When orthorhombic ZnSbP (space group I2_12_12_1) is calculated with HSE, the calculated band gap E_g is 0.30 eV.
When trigonal Hf3GeSn2 (space group P3m1) (at the lattice parameters of Pb3GeSn2) is calculated with HSE03, the calculated band gap E_g is 0.00 eV.
We ran HSE on Hf2NbN (space group Cmmm) and found that its calculated band gap E_g is 0.00 eV.
When orthorhombic Ru5Ga (space group Cmmm) (at the lattice parameters of Fe5Ga) is calculated with optB88-vdW, the calculated band gap E_g is 0.00 eV.
When SnHfSi2O8 (space group P2/m) is calculated with HSE, the calculated band gap E_g is 3.81 eV.
We ran HSE on cubic Al3BN4 (space group P-43m) (biaxially strained by +1% in the (110) plane) and found that its calculated band gap E_g is 4.51 eV.
We ran GGA-PBEsol on orthorhombic NiSi2P3 (space group Imm2) (uniaxially strained by +2% along [100]) and found that its calculated band gap E_g is 0.00 eV.
We ran HISS on tetragonal ZrTi2CuCd2 (space group I4/mmm) (at the lattice parameters of ZrTi2CuIn2) and found that its calculated band gap E_g is 0.00 eV.
When RhTaO4 (space group Cmmm) is calculated with HSE (remark: doubtful), the calculated band gap E_g is 1.29 eV.
We ran GGA-PBEsol on trigonal W2Si (space group P-3m1) (at the lattice parameters of W2Al) and found that its calculated band gap E_g is 0.00 eV.
When InS (space group Pnnm) is calculated with DFT-LDA (remark: doubtful: the result may owe much to the strain of another method's geometry), the calculated band gap E_g is 1.32 eV. When it is measured, the band gap is 2.07 eV (β, orthorhombic, indirect).
When tetragonal ZrPtO4 (space group I4_1md) is calculated with GGA-PBEsol, the calculated band gap E_g is 1.07 eV.